According to r²SCAN+rVV10+SOC, SnGe3Si6 (I-4m2) has a formation energy per atom of 0.06 eV per atom.
According to PET-MAD-S 1.6+D3(BJ) (machine-learned potential), Ca₂Se₄TeZn₃ (Imm2) has a formation energy per atom of -1.19 eV per atom.
According to r²SCAN+SOC, La2ScGe2 (Immm) has a formation energy per atom of -0.85 eV per atom.
At the TM level, AlGa₂O₆Sc (R3̄) (remark: doubtful: it includes the strain energy of another functional's geometry) shows a formation energy per atom of -2.59 eV per atom.
According to optB86b-vdW, AuI₂Na (P6₃/mmc) has a formation energy per atom of -0.79 eV per atom.
According to GGA-PBEsol, Mg₃O₅Zn₂ (C2/m) has a formation energy per atom of -2.21 eV per atom.
At the GGA-PBEsol level, CoRuTaZn (F4̄3m) shows a formation energy per atom of -0.30 eV per atom.
According to optB88-vdW, PbSbY₂Zr₂ (Imma) (remark: doubtful: it includes the strain energy of another functional's geometry) has a formation energy per atom of -0.64 eV per atom.
According to BEEF-vdW, Ge₃SiY₂ (C222₁) has a formation energy per atom of -0.48 eV per atom.
According to GGA-PBEsol, CaCdBr2 (R-3m) has a formation energy per atom of -1.40 eV per atom.
According to PET-OMat-S (machine-learned potential), AlAs₃Ga₄NP (Cm) has a formation energy per atom of -0.30 eV per atom.
According to r²SCAN, Cu₂O₄SiZn (C2/m) has a formation energy per atom of -1.61 eV per atom.
At the GGA-PBEsol level, CuPt-ordered AsIn₂Sb shows a formation energy per atom of -0.11 eV per atom.
According to optPBE-vdW, In₅NSb₄ (I4̄) has a formation energy per atom of 0.00 eV per atom.
According to r²SCAN, AgCuGeS₄Zn (I4̄) has a formation energy per atom of -0.52 eV per atom.
According to HSE06, GaIn₂P₂Sb (P3m1) has a formation energy per atom of -0.22 eV per atom.